DFT results

Measurements on Al2O3 (α, R-3c) find a thermal conductivity of 30 W/(m K) (298 K). Within Boltzmann equation in r²SCAN, theta-Al2O3 is found to have a fractional contribution of intermode tunnelling to κph at room temperature from the phonon Boltzmann equation in r2SCAN of 1.15 %, a κL anisotropy (max/min) at room temperature from the r²SCAN phonon BTE of 1.78, a lowest directional κL at room temperature (r2SCAN, phonon BTE) of 28.46 W/m·K, a mean phonon Γ/ω at room temperature (r2SCAN BTE) of 0.69 % and an orientationally averaged κ_lat at room temperature from r2SCAN of 38.18 W/m·K.
Within r²SCAN, antiperovskite Ho3InN is found to have a difference in %R between polarizations (λ = 633 nm) of 0 points and an a* − b* of -8.3.
Sr2PdGa (R3m) was studied in rev-vdW-DF2, where its formation enthalpy equals -0.5 eV per atom.
Mg2VWO6 (P1) was studied in r²SCAN+U+rVV10 (remark: without LO-TO splitting), where its highest phonon wavenumber at q = 0 (without LO–TO splitting) equals 768 cm⁻¹.